DFT results

Compound  Space group  Functional  Remark  Result
W2S  P4/nmm  r²SCAN+D3(BJ)  -  density of states within about 0.2 eV of the Fermi level 0.536 states/eV per atom
CsSrBi  P4/nmm  optB88-vdW  -  calculated band gap 0.82 eV
lithium tetrafluoroaurate (LiAuF4)  I4/mcm  SevenNet-l3i5 (machine-learned potential)  without LO-TO splitting  highest zone-center phonon 534 cm⁻¹
Cs2RbTlPd2S4  Cm  GGA-PBEsol  doubtful  static dielectric constant 15.0